Simulation summary

PET-OMat-S (machine-learned potential) run on Ga2Al2BSb5 [#160] finished: lowest optical phonon at the zone centre (negative if imaginary) = 34.14 cm⁻¹
LDA run on LiCaP [#129] (remark: doubtful: it includes the strain energy of another functional's geometry) finished: formation energy = -1.10 eV/atom
PBEsol run on BaPdCuGa [#160] finished: lowest optical phonon at the zone centre (negative if imaginary) = 48.57 cm⁻¹, resistivity from phonons at 300 K (in the basal plane) = 22.05 μΩ cm, resistivity from phonons at 300 K (along c) = 108.3 μΩ cm, electron-phonon coupling constant λ = 0.652, electrons' mean free path at 300 K = 4.390 nm
TPSSh run on tin disulfide [#14] finished: theoretical band gap = 2.61 eV; vs measured: SnS2 (P-3m1): band gap = 2.17 eV
GW (G₀W₀@r2SCAN) run on GeAs2Te4 [#166], +2.4% (0001) biaxial strain (remark: doubtful) finished: theoretical band gap = 0.27 eV
r2SCAN run on Sc2Au4Cu2B [#139] finished: volume = 16.0 Å³/atom
MACE-MPA-0 (machine-learned potential) run on VCrC [P3m1] finished: lowest optical phonon at the zone centre (negative if imaginary) = 238.2 cm⁻¹
B1WC run on cristobalite-type aluminium phosphate [#82], -1% (001) biaxial strain finished: theoretical smallest direct gap = 7.553 eV, energy relative to the unstrained cell = 0.668 meV/atom, mean in-plane stress, positive in tension = -0.358 GPa
MACE-MPA-0 (machine-learned potential) run on EuRhGa [#129] (remark: without LO-TO splitting) finished: highest zone-center phonon frequency = 202 cm-1
vdW-DF-C09 run on In2Bi2S5 [#164] finished: volume = 24.1 Å³/atom
r2SCAN-L run on MgAs2 [#98] finished: theoretical band gap = 1.12 eV
r2SCAN+rVV10 run on Sr4CoCuAg2N2 [#139] finished: formation energy = -0.41 eV/atom
PET-OMat-S (machine-learned potential) run on Li9NSe3 [#221], in the unit cell of Li9NS3 (remark: without LO-TO splitting) finished: highest zone-center phonon frequency = 608 cm-1
HISS run on RuPtO4 [Cmmm], +2.4% biaxial strain in the (001) plane, other dimensions held (remark: doubtful: the run may have ended in a false, metastable or unconverged electronic or spin state) finished: theoretical band gap = 0.62 eV
r2SCAN+D3(BJ)-ATM run on Zr2GaN [#194] finished: density of states within about 0.2 eV of the Fermi level = 0.311 states/eV per atom
LDA (VWN) run on Nb5Mo [#65], under uniaxial strain of -2.4% in the [010] direction finished: density of states within about 0.2 eV of the Fermi level = 1.244 states/eV per atom
SevenNet-l3i5 (machine-learned potential) run on Sn3Si7 [#119], under uniaxial strain of -1.5% in the [110] direction finished: volume = 24.4 Å³/atom
mBEEF run on phi-AgIn2 [#140] finished: formation energy = -0.05 eV/atom
PET-OMat-S (machine-learned potential) run on La3AuS6 [#2], -3.6% (001) biaxial strain finished: lowest optical phonon at the zone centre (negative if imaginary) = 45.15 cm⁻¹
PBEsol run on CoRuF6 [#148], at a pressure of 3 GPa finished: density of states within about 0.2 eV of the Fermi level = 0.787 states/eV per atom, spin polarisation near the Fermi level = -99.53 %, largest spin moment on one atom = 2.711 μB
PBEsol run on L12 NbRu3, under biaxial strain of -2.4% in the (111) plane, other dimensions fixed (remark: without LO-TO splitting) finished: highest zone-center phonon frequency = 245 cm-1
PBEsol run on Hf2AlC [#160], in the unit cell of Hf2GaC finished: lowest optical phonon at the zone centre (negative if imaginary) = 144.1 cm⁻¹
rev-vdW-DF2 run on Sn2TiTe6 [#12] finished: volume = 31.6 Å³/atom
HSE06 run on RuRh [#59] finished: density of states within about 0.2 eV of the Fermi level = 0.795 states/eV per atom, mean Fermi velocity = 6.218 10⁵ m/s
HSE06+BSE run on polar orthorhombic hafnia [#29], under uniaxial strain of -1% in the [010] direction finished: refractive index at 589 nm with excitons = 2.252; vs measured: unstrained HfO2 (phase not stated): refractive index = 2.08 (at 480 nm)
OFR2 run on MgMnPt2 [#47], under uniaxial strain of +0.75% in the [110] direction finished: net magnetic moment = 0.00 μB/atom
PET-OMAD-S (machine-learned potential) run on BaPdGaSi2 [I4mm] finished: bulk modulus = 75 GPa
rVV10 run on nitrosyl fluoride [#19], at a pressure of 1.5 GPa (remark: doubtful: the cells may differ in a second way, such as a distortion that only some of them made, so their differences needn't come from the stated change) finished: mean distance to the nearest neighbour = 1.397 Å, shortest distance from F to its first shell of neighbours = 1.975 Å, longest distance from F to its first shell of neighbours = 1.975 Å
PBEsol run on Rb2PbAs2 [#72] finished: mean electron effective mass = 0.14 m_e
HISS run on ZnIn2Se4 [P-42m] finished: theoretical band gap = 2.27 eV; vs measured: ZnIn2Se4 (phase not stated): band gap = 1.82 eV (one of three discrepant reported values)
optB86b-vdW run on Na2SnZrTe4 [#10] (remark: doubtful: it includes the strain energy of another functional's geometry) finished: formation energy = -0.78 eV/atom
HSE06 run on SrTiV2O8 [#164] finished: formation energy = -2.83 eV/atom